| Crystal | Space group | Case | Method | Result |
|---|---|---|---|---|
| ZrNH | P2_1/m | - | TASK | calculated excess of the least direct gap over the band gap in TASK 0.15 eV |
| YIn11N12 | P3m1 | - | r²SCAN+rVV10 | free path beyond which half of the heat is carried at 300 K by the Boltzmann equation in r2SCAN 122.2 nm; share of the heat-carrying phonons' scattering that is by four-phonon collisions at 300 K by the Boltzmann equation in r2SCAN 8.3 % |
| InP6N11 | Cm | - | HSE06 hybrid DFT | formation energy -0.41 eV per atom |
| SrPt3Ga6 | P2_1/m | (001)-oriented surface | r2SCAN meta-GGA | work function 3.04 eV |